Crystal; Symmetry; Case; Functional; Remark; Result; observed
W2MoSiC4; P3m1; -; DFT-PBEsol; without LO-TO splitting; top zone-centre optical mode 777 cm-1; -
ScZr3Zn8; P3m1; Hf substituting for Zr (next to 12 Zn and 4 Zr), 1 in 9; DFT-PBEsol; -; D(E) averaged from about 0.4 eV below to about 0.4 eV above EF 0.933 states/eV per atom; -
alpha-Sr2CuB2O6; -; neutral antisite Cu on the Sr sublattice, 44-atom cell; DSH; doubtful; calculated largest energy gap near the Fermi level 6.169 eV; -
wurtzite CdTe; P63mc; (10-10) surface, 7.9 Å film; DFT (LDA); -; CBM depth below vacuum 4.12 eV; CdTe (cubic, F-43m): electron affinity 4.28 eV